* HfZrSi (P6_3/mmc): HSE06 (remark: without LO-TO splitting) ω_max(Γ) 329 cm^-1
* Ti5VC3 (P31m): SG4 calculated energy gap 0.00 eV
* inverse perovskite Ti3InN, +4.5% uniaxial strain along [001], other dimensions held: LDA (VWN) calculated energy gap 0.00 eV
* MgCdSi2P4 (I-4), -2.4% biaxial strain in the (001) plane: r²SCAN (remark: without LO-TO splitting) ω_max(Γ) 487 cm^-1
* ScZn3 (P6_3/mmc), on the lattice of TiZn3: HSE06 DOS near EF (about ±0.2 eV) 0.367 states/eV per atom
* In2GaAlP4 (P3m1), at 8 GPa: WC calculated Eg (direct) 0.867 eV
* LiZrRuP (F-43m): SevenNet-0+D3(BJ) (machine-learned potential) (remark: without LO-TO splitting) ω_max(Γ) 391 cm^-1
* La2CdSi (Pmmm): GGA-PBEsol (remark: doubtful) avg. Fermi velocity vF 2.982 10⁵ m/s
* SrPbCdO2ICl (Cm): GGA-PBEsol (remark: without LO-TO splitting) ω_max(Γ) 513 cm^-1
* Zr4Ta4AgAu3 (I4mm): HSE06 ΔHf -0.27 eV per atom
* Sc8Si3C3 (C2): PET-OMat-S (machine-learned potential) elastic-constant Debye temperature TD 484.2 K
* CrNi2Pd (P4/mmm): BEEF-vdW DOS near EF (about ±0.4 eV) 1.372 states/eV per atom, spin polarisation of the electronic states near the Fermi level 64.47 %, largest on-site spin moment 2.662 Bohr magnetons